Simulation summary

GeP2 in No. 205 was studied in PBEsol (remark: without LO-TO splitting), where its top optical phonon equals 471 cm⁻¹.

OsC4O4 in No. 72 was studied in r2SCAN+rVV10 (remark: without LO-TO splitting), where its top optical phonon equals 2183 cm⁻¹.

Mg6Al2N in Fm-3m was studied in PET-OMat-S (machine-learned potential) (remark: without LO-TO splitting), where its top optical phonon equals 455 cm⁻¹.

Within r2SCAN, TiGeO4 in No. 119 (-3.6% biaxial strain parallel to (110)) (remark: without LO-TO splitting) is found to have a top optical phonon of 788 cm⁻¹.

Ga5PBi3Sb in No. 44 was studied in PBEsol (remark: without LO-TO splitting), where its top optical phonon equals 287 cm⁻¹.

Within optPBE-vdW, cubic CaSiO3 perovskite (+3% biaxial strain parallel to (110)) (remark: without LO-TO splitting) is found to have a top optical phonon of 673 cm⁻¹.

Within r2SCAN, InAu2Sb in No. 6 (uniaxial ε_[010] = +1.5%, ε⊥ = 0) (remark: without LO-TO splitting) is found to have a top optical phonon of 139 cm⁻¹.

MgCdGe2As4 in No. 82 was studied in vdW-DF2 (remark: without LO-TO splitting), where its top optical phonon equals 260 cm⁻¹.